Task: estimate the r²SCAN ΔSCF result for an N atom (bonded to 6 Ti at 2.09 to 2.15 Å; 4.3 Å into the electrode from the electrode's outer plane) in a stack of monoclinic ZrO2(010) between TiN(001) electrodes with 5.5 more O per nm² (remark: atoms' shifts narrowly missed their lab check; one small model of the interface).
Answer: XPS binding energy of N 1s with respect to the Fermi level, calibrated to a single experimental line 397.18 eV and N 1s CLS vs. mean BE inside the electrode 0.00 eV

Q: What does r²SCAN+rVV10 give for a surface W atom (bonded to H and 10 W, and to C and Al of the adsorbate; 0.1 Å above the adsorbate-free surface's top heavy atom) beside reacted AlEt3 (split into C2H5Al (on W) and 2 × C2H5 (on W)) on W(110) (clean surface) (areal coverage of 0.88 per square nanometer) (remark: other products may be lower)?
A: The W–H bond length is 2.05 Å, the lower end of the W–W bond-length range is 2.69 Å, the longest W–W bond is 3.22 Å, the tungsten–carbon bond distance to the adsorbate is 2.32 Å and the tungsten–aluminum bond distance to the adsorbate is 2.96 Å.

Task: estimate the HSE06 on r²SCAN geometries result for an O atom (bonded to 2 In and 2 Ga at 1.88 to 2.39 Å) in low-density amorphous InGaZnO4 (4.75 g/cm³) (pristine structure from quench run 7) (remark: such values missed their lab check; a learned potential made the glass).
Answer: oxygen-17 quadrupolar coupling C_Q 3.76 MHz

Task: estimate the ωB97M-V with measured sublimation enthalpies result for the reaction Rh(acac)(cod)(g) + 53/2 N2O(g) → Rh(s) + 13 CO2(g) + 7 H2(g) + 53/2 N2(g) + 5/2 H2O(g) (acac: acetylacetonate, cod: 1,5-cyclooctadiene) (remark: this method missed its lab check).
Answer: ΔrH(298 K) -79.85 eV

Task: estimate the HSE result for Co2 Si2 Zr1 in I4/mmm, tetragonal (after r2SCAN structural relaxation).
Answer: product of bulk resistivity and electron mean free path for current along a, with constant mean free path 18.2 ×10⁻¹⁶ Ω m², ρ₀λ product along c (constant mean free path approximation) 9.30 ×10⁻¹⁶ Ω m² and ρ×λ figure of merit (constant mean free path, from the isotropic average of the conductivity tensor) 13.8 ×10⁻¹⁶ Ω m²

Q: What does transition-state theory on r²SCAN+rVV10 give for one Al atom adsorbed on clean p(2×2)-reconstructed Si(100) with asymmetric dimers (remark: this method missed its lab check on barriers; a lower route may have been missed; may depend on the cell and k-mesh)?
A: The Γ_hop per path in the second easiest direction at 25 °C is 58 s⁻¹, the Γ_hop per path in the second easiest direction at 100 °C is 11000 s⁻¹, the Γ_hop per path in the second easiest direction at 250 °C is 4.1e+06 s⁻¹ and the Γ_hop per path in the second easiest direction at 400 °C is 1.1e+08 s⁻¹.

Q: What does PBE0-D3(BJ)//ωB97X-D3(BJ) give for the reaction RhCl(CO)(g) + e⁻ → Rh(CO)⁺(g) + Cl(g) + 2e⁻ (remark: not checked against measurements; a ground state's spin is unsure)?
A: The thermochemical threshold Eth(0 K) is 11.20 eV.

Q: What does HSE06 on r²SCAN geometries give for a Ga atom (neighbours O at 1.80, 1.83 and 1.84 Å; nearest metal Ga at 2.59 Å; 1.89 Å from the defect) at an O vacancy holding one H (charge 0; as H on metal; the missing O was bonded to 3 Ga; nearest metals Ga at 1.9 Å, Ga at 1.9 Å, Ga at 2.0 Å, Ga at 3.6 Å and Zn at 3.7 Å) in amorphous Ga-Zn oxide (Ga:Zn = 5:1) (remark: not checked against measurements; a learned potential made the glass; this method's Ga and In couplings were 30 to 70% too small in two measured radicals; the isotropic part lacks core polarization; this form is never the stable one in HSE06)?
A: The A_iso(⁶⁹Ga) is 1187 MHz, the principal value of A(⁶⁹Ga) with the smallest magnitude is 1129 MHz, the ⁶⁹Ga hyperfine coupling Ayy (intermediate-magnitude principal value) is 1132 MHz and the ⁶⁹Ga hyperfine principal value (largest in magnitude) is 1299 MHz.